Computed values

Calculations on PbSnS2(010) (C2/m) (8.2 Å thin film) with WC (remark: doubtful: it includes the strain energy of another functional's geometry) yield a surface formation energy of 0.4 J m⁻².

With PET-OMAD-S (machine-learned potential), we obtain for germanium disulfide(010) (Fdd2) (9.4 Å thin film) a surface formation energy of 0.3 J m⁻².

With SevenNet-l3i5 (machine-learned potential), we obtain for the (11-20) surface of SrPdF6 (R-3m) (10.9 Å film) a surface formation energy of 0.1 J m⁻².

Calculations on Sr2Au2Sb(100) (Immm) (11.4 Å thin film) with r2SCAN+SOC yield a surface formation energy of 0.7 J m⁻².